Computed values

[HSE06] O dangling bond (backed by one Si) with F in place of the O near the interface of SiO2 on Si(001), z = 4.0 Å into amorphous SiO2, with z = 0 at interface 1 (remark: one site in one model; shallow levels aren't counted): stable charge across the gap of Si = 0.00 e